Simulation summary

formula; symmetry; method; remark; Wiedemann–Franz electronic thermal conductivity at 300 K [W/(m·K)]; ratio of bulk modulus to shear modulus; compressional wave velocity [km/s]; v_t [km/s]; average sound velocity [km/s]; Debye characteristic temperature [K]; κ_L,min [W/(m·K)]
Y2Rh3Si; R-3m; r2SCAN; metallic, and in good metals electrons carry most of the heat; 29; 2.62; 5.29; 2.66; 2.99; 344; 0.89